Computed values

transition-state theory on HSE06-D3(BJ)//r²SCAN+rVV10 gives the reaction O-H* + SiH2(NHtBu)2 → O-SiH(NHtBu)2* + H2 (first ligand exchange) on α-cristobalite SiO2(101) surface with 4.9 single silanol groups/nm² (simulation box cross-sectional area: 1.63 nm2) (remark: r2SCAN+rVV10 missed its lab check on barriers) a log10 k for the surface reaction of the adsorbed reactant (k in s⁻¹, 100 °C) of -7.2, a log10 k for the surface reaction of the adsorbed reactant (k in s⁻¹, 200 °C) of -3.0, a log10 k for the surface reaction of the adsorbed reactant (k in s⁻¹, 300 °C) of -0.2 and a log10 k for the surface reaction of the adsorbed reactant (k in s⁻¹, 400 °C) of 1.7.
transition-state theory on HSE06-D3(BJ)//r²SCAN+rVV10 predicts that the reaction SiH2CH3* + H* → SiH2* + CH4(g) (elimination from an adsorbed fragment; the group's CH3 leaves with the other site's H) at two bonded surface atoms (Ge-SiH2CH3 and Ge-H) on (110)-oriented Si with an otherwise H-saturated surface (simulation box cross-sectional area: 1.25 nm2) (remark: not checked against measurements) has a log10 of the rate constant of crossing the barrier in s⁻¹ (from the start of the path, 400 °C) of -5.4, a log10 of the rate constant of crossing the barrier in s⁻¹ (from the start of the path, 600 °C) of -1.0, a log10 of the rate constant of crossing the barrier in s⁻¹ (from the start of the path, 800 °C) of 1.7 and a log10 of the rate constant of crossing the barrier in s⁻¹ (from the start of the path, 1000 °C) of 3.6.
transition-state theory on rev-vdW-DF2//r²SCAN+rVV10 predicts that the etch step (*Si)2GeF2 → the surface without it + GeF2(g) (GeF2 leaving; once the site has reacted with 1 F2; Ge in place of the reacting Si atom) on (2×1)-reconstructed Si(100) carrying one F on every dimer atom (periodic surface cell, 1.18 nm² in area) (remark: r2SCAN+rVV10 missed its lab check on barriers; the products lie above the transition state) has a log10(k [s⁻¹]) of the activated step at 25 °C of -12.6, a log10(k [s⁻¹]) of the activated step at 250 °C of -1.1 and a log10(k [s⁻¹]) of the activated step at 600 °C of 5.0.